Simulation summary

hafnium nitride (HfN) (space group P6₃/mmc, no. 194)
functional: DFT (PBE)
average DOS within approximately ±0.2 eV of the Fermi level: 0.254 states/eV per atom
average electron speed at the Fermi level: 5.064 10⁵ m/s

β-Si3N4 (space group P63/m), (0001) surface, 4.4 Å film
functional: HSE06@PBE
electron affinity (EA): 4.13 eV
experiment: Si3N4 (amorphous): electron affinity = 2 eV

cristobalite-like germanium diselenide (space group I4̄2d, no. 122), (110) facet, 10.2 Å film
functional: HSE06@PBE
electron affinity (EA): 4.38 eV

WC-type niobium nitride, (112̄0) facet, 8.8 Å film
functional: DFT (PBE)
workfunction: 3.63 eV
experiment: NbN (phase not stated): work function = 3.92 eV